Simulation summary

We ran r2SCAN+rVV10 on KScSe$_{2}$ (potassium scandium selenide) [R$\bar{3}$m, no. 166] and found that its formation energy is -1.89 eV/atom. We ran r2SCAN meta-GGA on Ca2Mg5Au3 [Cmc21] and found that its formation energy is -0.55 eV/atom.